[r²SCAN] La12YAl3N6 in P4/mmm: density ρ = 5.98 g/cm3, ΔE vs. competing phases = 34 meV atom⁻¹, E_coh = 5.16 eV per atom, electronic DOS g(E_F) = 0.43 per eV per atom
[r²SCAN] HfZr11Si6 in Fmm2: density ρ = 6.45 g/cm3, ΔE vs. competing phases = 1 meV atom⁻¹, E_coh = 6.21 eV per atom, electronic DOS g(E_F) = 0.43 per eV per atom
[r²SCAN] ZnAl2P2S in P3m1: density ρ = 2.92 g/cm3, ΔE vs. competing phases = 2 meV atom⁻¹, E_coh = 3.89 eV per atom
[r2SCAN+U] CuMg12Ni4ScO18 in P4/nmm: density ρ = 4.50 g/cm3, ΔE vs. competing phases = 60 meV atom⁻¹
[r²SCAN] CaYHf3N5 in R3m: density ρ = 9.62 g/cm3, ΔE vs. competing phases = 39 meV atom⁻¹, E_coh = 6.79 eV per atom, electronic DOS g(E_F) = 0.20 per eV per atom
[r2SCAN+rVV10] Bi3AsSe3 in P21/m: density ρ = 7.51 g/cm3, E_coh = 2.96 eV per atom
[r²SCAN] Ho2Ni2Al in Immm: density ρ = 8.67 g/cm3, ΔE vs. competing phases = -10 meV atom⁻¹, electronic DOS g(E_F) = 0.55 per eV per atom
[r²SCAN] CuTiTeO6 in C2: density ρ = 5.50 g/cm3, ΔE vs. competing phases = 73 meV atom⁻¹, E_coh = 4.75 eV per atom